ScGeSe3 (space group Cmc2_1) was studied in r2SCAN+D4, where its exfoliation energy equals 15.2 meV/Å² and its exfoliation energy without the dispersion term equals 3.7 meV/Å².
InTe3 (space group P-3m1) was studied in r2SCAN+rVV10, where its exfoliation energy equals 16.1 meV/Å² and its exfoliation energy without the dispersion term equals 3.5 meV/Å².